First-principles data

formula; symmetry; system; theory; result
MgAu2Ga; #194; (10-10) surface, film 7.6 angstroms in thickness; r²SCAN; surface energy 1.22 J/m²
A15 Mo3Ge; #223; -; vdW-DF3-opt2; density of states within about 0.4 eV of the Fermi level 0.514 states/eV per atom